DFT results

Task: estimate the GGA-PBEsol result for ordered TiSi<sub>0.5</sub>Ge<sub>0.5</sub>N<sub>2</sub>O [P1].
Answer: shear modulus (VRH average) 41.13 GPa, Hill Young's modulus E<sub>H</sub> 107.7 GPa, TiGeN<sub>2</sub>O–TiSiN<sub>2</sub>O mixing energy (Cc endmembers as reference) 2.050 meV/atom, ν<sub>VRH</sub> 0.310, aggregate compressional wave velocity V<sub>P</sub> 6.817 km/s and transverse wave speed c<sub>T</sub> in a polycrystalline solid 3.579 km/s